DFT results

- rhombohedral Hf₂PSe₂ [R3̄m], zirconium atom occupying a hafnium lattice site, 1/14 substitution: SevenNet-0 (machine-learned potential) (remark: doubtful: it includes the strain energy of another functional's geometry) substitution energy E_sub -0.05 eV
- monoclinic strontium zinc fluoride (SrZnF₅) [C2/c], sodium atom occupying a strontium lattice site, 1/4 substitution: hybrid DFT (HSE06) (remark: doubtful: it includes the strain energy of another functional's geometry) substitution energy E_sub 7.84 eV
- monoclinic Sr₃Pt₇Au₂ intermetallic [C2/m], silver atom occupying a gold lattice site, 1/6 substitution: BEEF-vdW (remark: doubtful: it includes the strain energy of another functional's geometry) substitution energy E_sub 0.21 eV
- MnP-type platinum silicide, cadmium atom occupying a silicon lattice site, 1/16 substitution: DFT (LDA) (remark: doubtful: it includes the strain energy of another functional's geometry) substitution energy E_sub 0.52 eV
- monoclinic MnRhBi₃ intermetallic [C2/m], zinc atom occupying a manganese lattice site (10-fold site), 1/6 substitution: PET-OMat-S (machine-learned potential) substitution energy E_sub -0.65 eV
- triclinic scandium copper carbide (Sc₈CuC₄) [P1̄], hafnium atom occupying a scandium lattice site (site 1 of 2), 1/16 substitution: DFT (r2SCAN) substitution energy E_sub -0.10 eV
- delafossite LaCuO₂ [R3̄m], europium atom occupying a lanthanum lattice site, 1/8 substitution: hybrid DFT (HSE06) substitution energy E_sub 1.50 eV
- Cu3Au-type PtNi₃, iridium atom occupying a platinum lattice site, 1/8 substitution: hybrid DFT (HSE06) (remark: doubtful: it includes the strain energy of another functional's geometry) substitution energy E_sub -1.40 eV
- monoclinic In₃Al₃P₅Sb [Pm], cadmium atom occupying an indium lattice site (next to 3 P and 1 Sb), 1/6 substitution: DFT-PBEsol substitution energy E_sub 0.45 eV
- HgIn2Se2Te2 [C2], Zn substituting for In (site 1 of 2), 1 in 10: hybrid DFT (HSE06) substitution energy E_sub 1.01 eV
- tetragonal ordered Sn₀.₂₅Si₀.₂₅Ge₀.₅ [P4̄m2], bismuth atom occupying a germanium lattice site (next to 4 Si), 1/16 substitution: r2SCAN+SOC substitution energy E_sub 1.31 eV
- tetragonal CaCuBi intermetallic [P4/nmm], antimony atom occupying a bismuth lattice site, 1/8 substitution: MACE-MPA-0 (machine-learned potential) substitution energy E_sub -0.51 eV
- rhombohedral strontium magnesium rhodium oxide (Sr₂MgRhO₆) [R3̄], sodium atom occupying a strontium lattice site, 1/6 substitution: MACE-MPA-0 (machine-learned potential) (remark: not the ground state) substitution energy E_sub 4.15 eV
- orthorhombic Cu₂HgSnS₂Te₂ [Fmm2], zinc atom occupying a mercury lattice site, 1/4 substitution: DFT-PBEsol substitution energy E_sub -0.72 eV
- trigonal palladium silicide (Pd₂Si) [P31m], rhenium atom occupying a silicon lattice site (site 2 of 2), 1/9 substitution: revTPSS (remark: doubtful: it includes the strain energy of another functional's geometry) substitution energy E_sub 4.11 eV
- fluorite-type platinum dialuminide, antimony atom occupying an aluminum lattice site, 1/16 substitution: DFT-PBEsol substitution energy E_sub 0.91 eV
- ZrInTe [P4/nmm], I substituting for Te, 1 in 8: DFT (LDA) (remark: doubtful: it includes the strain energy of another functional's geometry) substitution energy E_sub -0.29 eV
- Sr2CaRuO6 [P21/c], Ir substituting for Ru, 1 in 4: DFT (LDA) (remark: doubtful: it includes the strain energy of another functional's geometry) substitution energy E_sub 0.64 eV
- hexagonal TaNb₂CN₂ [P6̄m2], zirconium atom occupying a niobium lattice site (next to 3 C and 3 N), 1/16 substitution: DFT-PBEsol substitution energy E_sub -0.56 eV
- tetragonal In₅AlP₄As₂ [P4̄m2], tin atom occupying an indium lattice site (next to 4 As), 1/20 substitution: DFT (r2SCAN) substitution energy E_sub 1.32 eV
- tetragonal lanthanum ruthenium gallium boride (LaRu₂Ga₂B) [P4/mmm], tin atom occupying a gallium lattice site, 1/8 substitution: TM (remark: doubtful: it includes the strain energy of another functional's geometry) substitution energy E_sub 0.27 eV
- SiGe [P-4m2], Sn substituting for Ge (next to 2 Ge and 2 Si), 1 in 32: DFT-PBEsol substitution energy E_sub 0.41 eV
- L12 MnPt₃, aluminum atom occupying a manganese lattice site, 1/8 substitution: DFT (LDA) substitution energy E_sub -1.95 eV
- face-centered cubic silver, substitutional aluminum dopant, 1/27 substitution: DFT (LDA) (remark: doubtful: it includes the strain energy of another functional's geometry) substitution energy E_sub -0.41 eV
- tetragonal Ti₂Ga intermetallic [I4/mmm], zirconium atom occupying a titanium lattice site, 1/18 substitution: DFT (r2SCAN) substitution energy E_sub 0.30 eV
- Cu3Sn [P63/mmc], Ta substituting for Cu, 1 in 18: optB88-vdW (remark: doubtful: it includes the strain energy of another functional's geometry) substitution energy E_sub 1.12 eV
- 1T-NbS2 [P-3m1], Ta substituting for Nb, 1 in 9: rVV10 substitution energy E_sub -0.08 eV
- tetragonal FeRhCo₂ intermetallic [I4̄m2], manganese atom occupying a rhodium lattice site, 1/8 substitution: SevenNet-l3i5 (machine-learned potential) substitution energy E_sub -0.72 eV
- cubic manganese hafnium fluoride (MnHfF₆) [Fm3̄m], yttrium atom occupying a hafnium lattice site, 1/4 substitution: DFT (r2SCAN) (remark: doubtful) substitution energy E_sub 0.52 eV
- Ba2Sn3S8 [C2/m], As substituting for S (site 2 of 3), 1 in 16: hybrid DFT (HSE06) (remark: doubtful: it includes the strain energy of another functional's geometry) substitution energy E_sub 1.92 eV
- tetragonal lanthanum nickel aluminum phosphide (La₂Ni₄AlP₃) [P4̄m2], gallium atom occupying an aluminum lattice site, 1/4 substitution: PET-MAD-S 1.6 (machine-learned potential) substitution energy E_sub 0.11 eV
- BiCrS3 [P-1], Pb substituting for Bi, 1 in 6: DFT (r2SCAN) (remark: doubtful: it includes the strain energy of another functional's geometry) substitution energy E_sub -0.06 eV